Computed values

[hybrid DFT (HSE06)] Mg2Pb2SnS5 [R3m], Se substituting for S (site 1 of 5), 1 in 15: calculated widest band gap in the vicinity of the Fermi level = 0.788 eV, calculated gap between the highest occupied and lowest unoccupied levels = 0.788 eV